DFT results

LDA gives In<sub>2</sub>MgSeSTe<sub>2</sub> (P1) (remark: doubtful: it includes the strain energy of another functional's geometry) an energy of mixing from MgIn2Se2Te2 and MgIn2S2Te2 in the C2 structure of 0.285 meV/atom.